Q: What does PBEsol on r2SCAN geometries give for interstitial O (3.5 Å into the electrode from the electrode's outer plane; nearest its centre are O at 0.0 Å, W at 2.0 Å and W at 2.0 Å) in a stack of W(110)/m-HfO2(010)/W(110) stack with 5.6 extra O atoms per nm² (remark: atoms' shifts narrowly missed their lab check; one small model of the interface)?
A: The initial-state W 4f binding-energy shift caused by the defect (one atom 3.3 Å from the defect's centre) is -0.01 eV, the initial-state W 4f binding-energy shift caused by the defect (mean over 3 atoms 3.4 Å from the defect's centre) is 0.01 eV, the initial-state W 4f binding-energy shift caused by the defect (mean over 3 atoms 3.7 Å from the defect's centre, the lower in value of 2 sorts there) is -0.01 eV, the initial-state W 4f binding-energy shift caused by the defect (one atom 3.7 Å from the defect's centre, the higher in value of 2 sorts there) is 0.04 eV and the initial-state W 4f binding-energy shift caused by the defect (mean over 2 atoms 3.8 Å from the defect's centre) is 0.00 eV.

Q: What does PBEsol on r2SCAN geometries give for Al on W's site (in the electrode's outer plane; nearest its centre are Al at 0.0 Å, O at 1.9 Å and W at 2.7 Å) in a stack of amorphous Al2O3 between W(110) electrodes with 6.2 more O per nm² (remark: atoms' shifts narrowly missed their lab check; one small model of the interface; the stack has a lower, rebuilt form; includes a wider rearrangement of the stack)?
A: The initial-state W 4f binding-energy shift caused by the defect (mean over 2 atoms 3.1 Å from the defect's centre) is 0.00 eV, the initial-state O 1s binding-energy shift caused by the defect (one atom 3.1 Å from the defect's centre) is -1.04 eV, the initial-state W 4f binding-energy shift caused by the defect (one atom 3.2 Å from the defect's centre, the lower in value of 2 sorts there) is -0.36 eV, the initial-state W 4f binding-energy shift caused by the defect (one atom 3.2 Å from the defect's centre, the higher in value of 2 sorts there) is 0.07 eV, the initial-state O 1s binding-energy shift caused by the defect (one atom 3.3 Å from the defect's centre) is -0.02 eV and the initial-state O 1s binding-energy shift caused by the defect (one atom 3.9 Å from the defect's centre) is -0.01 eV.